PbAgCs2Br6 (I4/m) by PBEsol => formation energy per atom -1.24 eV atom⁻¹
SnGaTe (R-3m), 2D sheet, 2 layers thick by LDA => cleavage energy 0.20 J/m2
CoFCl (P21/m), sheet, 1 layer by r2SCAN+rVV10 => cleavage energy 0.20 J/m2
Li2SiO3 (Cmc21), neutral Li-on-Si antisite, 36-atom cell by PBEsol => total spin magnetic moment of the cell 3 μ_B, largest on-site spin moment 0.804 μ_B
Cd2SSe (Pmmn) by PBEsol => formation energy per atom -0.51 eV atom⁻¹
IrRuMoO6 (P3m1), neutral interstitial hydrogen atom (H_i), calculated in a cell of 36 atoms by r2SCAN => DOS near E_F (about ±0.4 eV) 0.207 states/eV per atom, largest on-site spin moment 1.369 μ_B
NbHf4C2N3 (Cm) by PBEsol => DOS near E_F (about ±0.4 eV) 0.285 states/eV per atom
Fe3MnSe4 (P-42m), selenium-site arsenic (As_Se), 1 in every 16 substituted by PBEsol => DOS near E_F (about ±0.4 eV) 0.997 states/eV per atom, spin polarization P close to the Fermi level -30.19 %, total spin magnetic moment of the cell 3.198 μ_B, largest on-site spin moment 2.213 μ_B